rhombohedral ZnCd$_3$S$_2$Se$_2$ (R3m, no. 160) was studied in r2SCAN+rVV10, where its volume equals 20.3 Å³ per atom.
Ba2CuAg (R3m) was studied in DFT-LDA, where its volume equals 34.8 Å³ per atom.
Within PBE0, TiRuAl2 (I-4m2) is found to have a calculated band gap of 1.55 eV.
Within DFT-LDA, monoclinic PdGeTe$_4$ (P2/m, no. 10) is found to have a formation energy of -0.15 eV per atom.